SnGe3Si6 [R3m, no. 160], (0001) plane strained biaxially by +2.4%, remaining dimensions unchanged; MACE-MPA-0 (machine-learned potential); energy relative to the unstrained cell: 13.40 meV/atom; mean in-plane stress, positive in tension: 3.755 GPa
GeSi10C [P3m1, no. 156], -3% equibiaxial strain in (0001); LAK; energy relative to the unstrained cell: 26.23 meV/atom; mean in-plane stress, positive in tension: -7.665 GPa